Simulation summary

Formula & Symmetry & Theory & Absorption of a small sphere in water (400 to 700 nm) [μm²/μm³] & Absorption of a small sphere in water (700 to 1350 nm) [μm²/μm³] \\
\hline
intermetallic TiNb$_{5}$Pt$_{2}$ & P-4m2 & r2SCAN & 10 & 2.9 \\
HfRh3B & Pm-3m & r2SCAN & 7.7 & 3.0 \\
intermetallic CaAu$_{2}$Zn$_{9}$ & I4$_{1}$/amd & r2SCAN & 12 & 3.2 \\
intermetallic Pd$_{5}$PtZn$_{4}$ & P4/mmm & r2SCAN & 22 & 4.6 \\